At the Boltzmann transport at a constant relaxation time (r2SCAN's bands fitted to HSE06's, with spin-orbit coupling) level, WSi2 (space group Cccm) shows a Fermi surface complexity factor at 600 K for a hole concentration of 10²⁰ cm⁻³ of 1.5.